First-principles data

ZnInGaO4 in R3m, Sr on Ga's site, ordered model, charge -1, no free-carrier scattering, 1e20 defects/cm³, averaged over directions | r2SCAN + T-matrix and Boltzmann transport (remark: this method missed its lab check on dopants that give free carriers; the defect's scattering is probably a little low; the real, disordered material conducts heat much less well) | κ_lat at room temperature with the defect modeled as a pure force-constant perturbation 18.5 W m-1 K-1